First-principles data

CuNCO (space group Cm, No. 8) by rVV10 => electron effective mass 1.34 electron masses
Al2HgCu2S5 (space group Cc, No. 9) by DFT-PBEsol (remark: doubtful: the gap is so narrow that the bands may be inverted) => electron effective mass 0.13 electron masses
PbGe3Se2Te2 (space group Fmm2) by DFT-HSE06 => electron effective mass 0.20 electron masses
C2N2Te3 (space group Pnma, No. 62) by r2SCAN+D3(BJ) => electron effective mass 0.64 electron masses
Cs2Cu2Cd2Se3S (space group Cm) by DFT-r2SCAN => electron effective mass 0.31 electron masses
PbAgSeF (space group P4/nmm, No. 129), ε_biax = -2% in the (001) plane by DFT-r2SCAN (remark: doubtful: two programs disagree under PBEsol) => electron effective mass 0.65 electron masses
C4H8N2O4 (space group C2/m), +1.2% shear strain between [100] and [010] by GLLB-SC (remark: doubtful) => electron effective mass 2.25 electron masses
SnPS3 (space group R-3, No. 148) by rev-vdW-DF2 (remark: doubtful) => electron effective mass 0.37 electron masses